Computed values

* gas-phase dissociative electron attachment e⁻ + TeCl(OMe) → TeCl⁻ + OCH3: B2GP-PLYP-D3(BJ)//ωB97X-D3(BJ) (remark: not checked against measurements) thermochemical reaction threshold ΔE(0 K) -0.04 eV